- AlN, P dopant on an Al site (P_Al), charge state -2: DFT-r2SCAN (remark: such values missed their lab check, which had only other elements) initial-state Al 2p BE shift vs. the perfect crystal (avg. of 2 atoms, 2.5 Å from defect center) -0.81 eV, initial-state Al 2p BE shift vs. the perfect crystal (avg. of 2 atoms, 2.9 Å from defect center) -1.00 eV, initial-state Al 2p BE shift vs. the perfect crystal (avg. of 2 atoms, 3.1 Å from defect center) -0.54 eV, initial-state Al 2p BE shift vs. the perfect crystal (avg. of 2 atoms, 3.2 Å from defect center) -0.80 eV, aluminum 2p initial-state chemical shift in binding energy, referenced to the perfect lattice and averaged over the 2 atoms in the lower-valued of 2 distinct sets lying 3.6 Å from the centre of the defect -1.33 eV, Al 2p BE shift vs. defect-free bulk in the initial-state approximation (single atom 3.6 Å from the defect centre, higher-valued of 2 environments at this distance) -1.30 eV
- corundum (Al2O3), C dopant on an O site paired with interstitial H (C_O–H_i), charge state -1: DFT-r2SCAN (remark: such values missed their lab check, which had only other elements) Al 2p binding energy shift relative to defect-free bulk in the initial-state approximation (single atom 1.8 Å from the defect centre) -1.13 eV, Al 2p binding energy shift relative to defect-free bulk in the initial-state approximation (single atom 1.9 Å from the defect centre) -1.02 eV, Al 2p binding energy shift relative to defect-free bulk in the initial-state approximation (single atom 2.0 Å from the defect centre) -1.39 eV, Al 2p binding energy shift relative to defect-free bulk in the initial-state approximation (single atom 2.3 Å from the defect centre) -1.06 eV, aluminum 2p initial-state core-level shift (CLS) in binding energy with respect to the pristine crystal, for the one atom with the lower value among 2 inequivalent types 2.9 Å from the center of the defect -0.36 eV, Al 2p BE shift vs. defect-free bulk in the initial-state approximation (single atom 2.9 Å from the defect centre, higher-valued of 2 environments at this distance) -0.30 eV